Computed values

Task: estimate the DFT (PBE) result for ordered Mg$_{0.5}$Zn$_{0.5}$SiO$_{3}$ (R3).
Answer: longitudinal wave velocity of the polycrystalline aggregate 8.688 km s⁻¹, speed of sound (shear waves, polycrystal) 4.820 km s⁻¹ and Debye temperature from elastic wave velocities 766.6 K

Task: estimate the GFN1-xTB (tight binding) result for ordered AlAs$_{0.25}$P$_{0.75}$ (Cm).
Answer: longitudinal wave velocity of the polycrystalline aggregate 6.593 km s⁻¹, speed of sound (shear waves, polycrystal) 3.640 km s⁻¹ and Debye temperature from elastic wave velocities 434.7 K

Q: What does PET-MAD-S 1.6 (machine-learned potential) give for AlIn2GaAs2Sb2 (Pmm2)?
A: The longitudinal wave velocity of the polycrystalline aggregate is 4.124 km s⁻¹, the speed of sound (shear waves, polycrystal) is 2.284 km s⁻¹ and the Debye temperature from elastic wave velocities is 247.6 K.

Q: What does DFT (PBEsol) give for ordered In$_{0.2}$Al$_{0.8}$P$_{0.6}$As$_{0.4}$ (Imm2)?
A: The longitudinal wave velocity of the polycrystalline aggregate is 6.126 km s⁻¹, the speed of sound (shear waves, polycrystal) is 3.388 km s⁻¹ and the Debye temperature from elastic wave velocities is 399.1 K.

Q: What does PET-OMAD-S (machine-learned potential) give for B2 CuSc?
A: The longitudinal wave velocity of the polycrystalline aggregate is 5.152 km s⁻¹, the speed of sound (shear waves, polycrystal) is 2.734 km s⁻¹ and the Debye temperature from elastic wave velocities is 357.1 K.

As measured, InN (wurtzite, P63mc) has a Debye temperature of 660 K (calorimetric, calorimetry).
Task: estimate the PET-OMat-S+D3(BJ) (machine-learned potential) result for InN (F-43m).
Answer: longitudinal wave velocity of the polycrystalline aggregate 5.417 km s⁻¹, speed of sound (shear waves, polycrystal) 2.835 km s⁻¹ and Debye temperature from elastic wave velocities 376.6 K

Task: estimate the DFT-LDA result for Br$_{5}$ClCu$_{6}$ (P31m).
Answer: longitudinal wave velocity of the polycrystalline aggregate 3.738 km s⁻¹, speed of sound (shear waves, polycrystal) 1.365 km s⁻¹ and Debye temperature from elastic wave velocities 168.0 K

In experiments on GaP (F-43m), the longitudinal speed of sound is 6.32 km/s (298 K), the transverse speed of sound is 3.75 km/s and the Debye temperature is 460 K (zincblende, 0 K).
Task: estimate the PET-MAD-S 1.6+D3(BJ) (machine-learned potential) result for GaP.
Answer: longitudinal wave velocity of the polycrystalline aggregate 5.947 km s⁻¹, speed of sound (shear waves, polycrystal) 3.468 km s⁻¹ and Debye temperature from elastic wave velocities 422.4 K

Q: What does DFT (PBEsol) give for CoPdNi (I4mm)?
A: The longitudinal wave velocity of the polycrystalline aggregate is 5.785 km s⁻¹, the speed of sound (shear waves, polycrystal) is 3.069 km s⁻¹ and the Debye temperature from elastic wave velocities is 447.3 K.

Q: What does PET-OMAD-S (machine-learned potential) give for GaBAl2N2P2 (Pm)?
A: The longitudinal wave velocity of the polycrystalline aggregate is 8.186 km s⁻¹, the speed of sound (shear waves, polycrystal) is 4.574 km s⁻¹ and the Debye temperature from elastic wave velocities is 641.4 K.

As measured, GaAs (F-43m) has a longitudinal speed of sound of 5.24 km/s, a transverse speed of sound of 3.35 km/s (single crystal, 300 K, piezoelectrically active shear mode) and a Debye temperature of 345 K (zincblende, 0 K, from elastic constants).
Task: estimate the PET-OMat-S (machine-learned potential) result for zinc-blende GaAs (F-43m).
Answer: longitudinal wave velocity of the polycrystalline aggregate 4.678 km s⁻¹, speed of sound (shear waves, polycrystal) 2.766 km s⁻¹ and Debye temperature from elastic wave velocities 317.0 K

Q: What does DFT (PBEsol) give for ordered Cd$_{0.25}$Mg$_{0.25}$Zn$_{0.5}$Te (Pm)?
A: The longitudinal wave velocity of the polycrystalline aggregate is 3.516 km s⁻¹, the speed of sound (shear waves, polycrystal) is 1.772 km s⁻¹ and the Debye temperature from elastic wave velocities is 188.8 K.